Computed values

r²SCAN+rVV10 predicts that the NaCl(100)/cubic LaAlO3(100) interface, fit 2 has a W_sep of 1.07 J/m², a minimum atom–atom distance between film and substrate of 2.41 Å and an interface dipole of 0.100 eV.

r²SCAN+rVV10 gives Fm-3m RbBr(100) on Aea2 Si2CN4(100) a W_sep of 0.370 J/m², a minimum atom–atom distance between film and substrate of 2.37 Å and an interface dipole of -0.735 eV.

r²SCAN+rVV10 gives the In(101)/BP(111)A interface, fit 3 (remark: this method failed a lab check: work of separation) a W_sep of 1.95 J/m².

r²SCAN+rVV10 predicts that the RuAl(100)/NaCl(100) interface (remark: this method failed a lab check: work of separation) has a W_sep of 0.806 J/m².

r²SCAN+rVV10 predicts that the WN(10-10)/tetragonal GeO2(100) interface (remark: this method failed a lab check: work of separation) has a W_sep of 1.36 J/m².

r²SCAN+rVV10 gives the Hf2Si(101)/MgGeN2(100) interface (remark: this method failed a lab check: work of separation) a W_sep of 2.60 J/m².

r²SCAN+rVV10 predicts that the Mg2Si(111)/Be2C(111) interface has a W_sep of 0.616 J/m², a minimum atom–atom distance between film and substrate of 2.52 Å and an interface dipole of -0.0249 eV.

r²SCAN+rVV10 predicts that the hexagonal MoS2(0001)/TlCl(100) interface has a W_sep of 0.227 J/m², a minimum atom–atom distance between film and substrate of 3.43 Å and an interface dipole of 0.169 eV.

r²SCAN+rVV10 predicts that F-43m ZnSe(110) on R-3m SrCN2(01-12) has a W_sep of 0.911 J/m², a minimum atom–atom distance between film and substrate of 2.14 Å and an interface dipole of 2.61 eV.

r²SCAN+rVV10 gives the GaF3(11-20)/BaAl2Te4(100) interface a W_sep of 0.562 J/m², a minimum atom–atom distance between film and substrate of 2.59 Å and an interface dipole of 1.99 eV.

r²SCAN+rVV10 gives the Cu(100)/ThN(100) interface a W_sep of 2.28 J/m², a minimum atom–atom distance between film and substrate of 3.20 Å and a Φ(Cu) − Φ(ThN) of 2.09 eV.

r²SCAN+rVV10 predicts that the MgF2(100)/CaSc2O4(001) interface has a W_sep of 1.82 J/m², a minimum atom–atom distance between film and substrate of 2.15 Å and an interface dipole of 1.21 eV.

r²SCAN+rVV10 gives the Ag(111)/CdF2(111) interface, fit 2 (remark: this method failed a lab check: work of separation) a W_sep of 0.734 J/m².

r²SCAN+rVV10 predicts that P-3m1 MgBr2(0001) on R-3 ScCl3(0001) has a W_sep of 0.200 J/m², a minimum atom–atom distance between film and substrate of 3.74 Å and an interface dipole of 0.0767 eV.

r²SCAN+rVV10 predicts that Os(0001) on W-ended WC(0001) (tungsten carbide structure) has a W_sep of 6.19 J/m², a work of adhesion (capped at twice the metal surface energy) of 6.19 J/m², an equilibrium wetting angle θeq of 45.7 degrees and a film–substrate separation of 2.27 Å.

r²SCAN+rVV10 gives the ZnGeAs2(110)/Cu2GeSe3(010) interface a W_sep of 1.42 J/m², a minimum atom–atom distance between film and substrate of 2.34 Å and an interface dipole of -0.307 eV.

r²SCAN+rVV10 gives the KMgF3(110)/MgAl2O4(110) interface, fit 2 a W_sep of 2.13 J/m², a minimum atom–atom distance between film and substrate of 1.91 Å and an interface dipole of -0.263 eV.

r²SCAN+rVV10 gives the Ti(0001)/WB2(0001) interface a W_sep of 7.61 J/m², a minimum atom–atom distance between film and substrate of 2.31 Å and a Φ(Ti) − Φ(WB2) of -1.85 eV.

r²SCAN+rVV10 gives Fd-3m ZnCr2O4(110) on F-43m InP(110) a W_sep of 1.44 J/m², a minimum atom–atom distance between film and substrate of 2.18 Å and an interface dipole of 0.401 eV.

r²SCAN+rVV10 predicts that the In(101)/CaZrO3(010) interface (remark: this method failed a lab check: work of separation) has a W_sep of 0.726 J/m².

r²SCAN+rVV10 predicts that Fm-3m Al(111) on P42/mnm TiO2(100) (remark: this method failed a lab check: work of separation) has a W_sep of 1.15 J/m².

r²SCAN+rVV10 predicts that the ZnSiN2(100)/hexagonal GaN(10-10) interface has a W_sep of 4.01 J/m², a minimum atom–atom distance between film and substrate of 1.78 Å and an interface dipole of 0.0704 eV.

r²SCAN+rVV10 predicts that the PtO2(010)/Si(110) interface has a W_sep of 4.76 J/m², a minimum atom–atom distance between film and substrate of 1.63 Å and an interface dipole of 2.73 eV.

r²SCAN+rVV10 predicts that Fm-3m BaO(100) on I4/mmm Sr2ZnN2(001), fit 2 has a W_sep of 0.424 J/m², a minimum atom–atom distance between film and substrate of 2.71 Å and an interface dipole of -0.153 eV.